Q: What does GGA-PBEsol give for the isolated Mo adatom on Pt(111) at an A step (square microfacet) (remark: the adatom is metastable, as it's lower once it enters or rearranges the surface; functionals disagree on its spin)?
A: The d$_{NN}$(Pt) at the step foot is 2.45 Å, the Bader charge at the foot of the step is 1.07 e and the Hirshfeld local magnetic moment magnitude at the bottom of the step is 0.00 Bohr magnetons.